Calculated properties

[r²SCAN+rVV10] CsTl₂In₃Br₆ (space group C2/m): band centre from the valence band top (filled shells, In 5s) = -2.64 eV, electrons per atom (filled shells, In 5p) = 0.9, electrons per atom (filled shells, Br 4p) = 5.4, band centre from the valence band top (filled shells, Br 4p) = -2.09 eV
[r²SCAN+U+rVV10] Cs₂GaTiBr₆ (space group Immm): magnetic moment = 0.00 μB/atom
[r²SCAN] Pt₃Al₅Si (space group C2/c): elastic constant (C11) = 201 GPa, elastic constant (C12) = 129 GPa, elastic constant (C13) = 118 GPa, elastic constant (C22) = 195 GPa, elastic constant (C23) = 126 GPa, elastic constant (C33) = 207 GPa
[r²SCAN] Ir4PdB4 (space group P-1): electrons per atom (filled shells, Ir 5d) = 7.8, band centre from the Fermi level (filled shells, Ir 5d) = -4.05 eV, electrons per atom (filled shells, Pd 4d) = 9.2, band centre from the Fermi level (filled shells, Pd 4d) = -2.60 eV, electrons per atom (filled shells, B 2p) = 2.4, band centre from the Fermi level (filled shells, B 2p) = -5.31 eV
[r²SCAN+U] Bi₂FeInO₆ (space group R3): bulk over shear modulus = 2.79, longitudinal sound speed = 4.19 km/s, transverse sound speed = 2.07 km/s, mean sound speed = 2.32 km/s, Debye temperature = 290 K, minimum lattice thermal conductivity = 0.82 W/(m K)
[r²SCAN] ordered In₀.₁₂₅Ga₀.₇₅Al₀.₁₂₅ (space group P4/mmm): colour CIELAB (L*) = 97, colour CIELAB (a*) = 0.00, colour CIELAB (b*) = 0.00, colour CIELAB (C*) = 0.00
[r²SCAN] CaAu₄Zn (space group Cmcm): calculated band gap with spin-orbit coupling = 0.00 eV
[r²SCAN] Hf₂Pd₈P (space group Immm): resistivity times mean free path along worst axis = 59.0 ×10⁻¹⁶ Ω m²